Computed values

- amorphous SiO2 with 4.1 OH per nm², band of the C-C stretch of CH bonded to two C and Ru (the higher in wavenumber of 2 such; 2 modes per cell) at the reacting site before the step O-H* + O-Ru(C5H5)* → (O)2Ru* + CpH (earlier: RuCp2 binds at O-H and loses Cp as CpH), 1.5 nm² cell: rev-vdW-DF2 (remark: not checked against measurements; one small patch, and a learned potential made the glass) IR intensity per cell from the dynamic dipole normal to the surface 0.3 km/mol
- H/Si(100)-(2×1) at 1 ML coverage (one H on each dimerized Si), band of the symmetric C-H stretch of CH3 bonded to Si (3 modes per cell) at the reacting site after the step Si-H* + SiMe3Cl → Si-SiMe3* + HCl, 1.2 nm² surface cell: rev-vdW-DF2 (remark: not checked against measurements; the product may have lower forms) IR intensity per cell from the dynamic dipole normal to the surface 10 km/mol
- clean β-Si3N4(0001) slab, band of the umbrella of CH3 bonded to two Si (mixed with the rock of CH3 bonded to two Si; one mode per cell) at the reacting site after the step SiMe3(NMe2) → SiMe3* + NMe2*, 1.5 nm² surface cell: rev-vdW-DF2 (remark: not checked against measurements; the product may have lower forms) IR intensity per cell from the dynamic dipole normal to the surface 17 km/mol